{"compound": "CoIrMnGe", "space_group": "#216", "system": "at a pressure of 12 GPa", "method": "HSE06 hybrid DFT", "remark": "without LO-TO splitting", "highest Γ-point phonon frequency [cm-1]": 287}
{"compound": "BiY2KO6", "space_group": "#146", "system": "at a pressure of 8 GPa", "method": "SevenNet-0 (machine-learned potential)", "cell volume per atom [Å^3/atom]": 14.9}